Computed values

Formula  System  Theory  Remark  Result
AB-type thermal ALD of Mo on Mo(110) (A = MoH2Cp2, B = H2O)  doses: 10 Pa for 2 s then 100 Pa for 10 s, with 5 s purges  a mean-field microkinetic model on r²SCAN+rVV10//rev-vdW-DF2 (worse than guessing on published processes)  this model missed its lab check; the precursor already loosens a ligand as it lands; the model has no sink for the precursor's carbon, so any that stays limits growth; saturation is unsure, as dense layers rebuild the surface; self-limited growth, with solid MoC favoured  net Mo gain per ALD cycle at a substrate temperature of 400 °C 0.29 atoms/nm²
thermal (non-plasma) ALD of Mo2N on the Mo/N-terminated β-Mo2N(001) surface, MoCl5 first, then (CH3)2NNH2  doses: 10 Pa for 2 s then 100 Pa for 10 s, with 5 s purges  a mean-field microkinetic model on rev-vdW-DF2 (worse than guessing on published processes)  this model missed its lab check; the model lacks some of a nitride's states, so a lack of growth may be false; no growth of Mo2N; that may be false, as this functional puts deposition too far uphill  net Mo gain per ALD cycle at a substrate temperature of 400 °C 0.00 atoms/nm²; net N gain per ALD cycle at a substrate temperature of 400 °C 0.00 atoms/nm²
thermal ALD MoSi2 (substrate: hexagonal MoSi2(10-11), termination: Si, pulse order: MoI4, SiH2I2)  doses: 10 Pa for 2 s then 100 Pa for 10 s, with 5 s purges  a mean-field microkinetic model on r²SCAN+rVV10//rev-vdW-DF2 (worse than guessing on published processes)  this model missed its lab check; growth from the precursor alone may be false; saturation is unsure, as dense layers rebuild the surface; unlimited, CVD-like growth from an endless supply of gas, off the film's composition, with solid MoI2 favoured  net Mo gain per ALD cycle at a substrate temperature of 400 °C 430 atoms/nm²; net Si gain per ALD cycle at a substrate temperature of 400 °C 400 atoms/nm²